Computed values

TaTiW6 (space group Cmmm) was studied in r²SCAN-L, where its density of states within about 0.2 eV of the Fermi level equals 0.605 states/eV per atom.
Within PBEsol, V2Zn2C (space group R-3m) is found to have a resistivity at 300 K of 46.1 μΩ cm.
Within HISS, V2MoCr (space group Fm-3m) (uniaxially strained by +0.75% along [110]) is found to have a calculated band gap of 0.00 eV.
Within rVV10, CrAsS4 (space group C2/m) is found to have a density of states within about 0.2 eV of the Fermi level of 0.555 states/eV per atom, a spin polarisation near the Fermi level of 37.57 %, a shear modulus (Hill average) of 19.96 GPa, a Young's modulus (Hill average) of 52.18 GPa, a largest spin moment on one atom of 2.251 μB and a Poisson's ratio (Hill average) of 0.307.